Computed values

α-Al2O3 (R-3c), C on Al's site next to F on O's site, charge +3, spin 1/2, about C1 symmetry, nucleus: Al with 5 O at 1.81 to 2.00 Å, 2.0 Å from the atom with the most spin by r2SCAN on HSE06 geometries (remark: the isotropic part lacks core polarization) -> isotropic hyperfine parameter a for ²⁷Al -12.3 MHz, ²⁷Al dipolar hyperfine coupling b (A$_∥$ = a$_{iso}$ + 2b) 0.75 MHz